transition-state theory on PBEsol run on a single Ta adatom on Pd(111) (remark: the same calculation in r2SCAN+rVV10 missed its lab check on barriers; the prefactor is assumed, and may be tenfold off) finished: hopping rate per path in the easiest direction at 25 °C = 3e+11 s⁻¹